| compound | case | functional | remark | core-level C 1s binding-energy shift (relative to C bonded to N and 2 C in gaseous benzotriazole, 1.36, 1.39 and 1.41 Å from its heavy neighbours) [eV] | initial-state part of the C 1s shift (relative to C bonded to N and 2 C in gaseous benzotriazole, 1.36, 1.39 and 1.41 Å from its heavy neighbours) [eV] | final-state (screening) part of the C 1s shift (relative to C bonded to N and 2 C in gaseous benzotriazole, 1.36, 1.39 and 1.41 Å from its heavy neighbours) [eV] |
|---|---|---|---|---|---|---|
| amorphous SiO2 after drying, with 1.4 free OH/nm² and exposed, strained Si centers | C atom (bonded to N and 2 C; C-N 1.37 Å, C-C 1.39 to 1.40 Å) of intact adsorbed benzotriazole, surface coverage 0.69 nm⁻² | r2SCAN ΔSCF on r2SCAN+rVV10 geometries | not checked against measurements; one small patch, and a learned potential made the glass; the surface is metastable, as it has a lower form | 1.33 | 2.04 | -0.71 |